{"compound": "1T-HfSe₂", "system": "I_{Se}, site fraction 1/18", "method": "HSE06+D3(BJ)", "calculated largest eigenvalue gap in the neighborhood of the Fermi level [eV]": 1.204, "calculated HOMO-LUMO energy gap ΔEHL [eV]": 0.000, "experiment": "undoped HfSe2 (P-3m1): band gap = 1.13 eV"}
{"compound": "Mn₂GeBr₆", "space_group": "No. 12", "system": "atomically thin sheet, 2-layer slab", "method": "HISS", "calculated bandgap energy [eV]": 4.1}
{"compound": "cubic ReO₃", "system": "N_{O}, x_N = 2.08%", "method": "PBEsol", "DOS within ~0.4 eV of EF [states/eV per atom]": 0.214}
{"compound": "RbIrPoO₆(112̄0)", "space_group": "No. 149", "system": "5.5 Å thick film", "method": "mBEEF", "remark": "doubtful: it includes the strain energy of another functional's geometry", "surface formation energy [J/m2]": 0.4}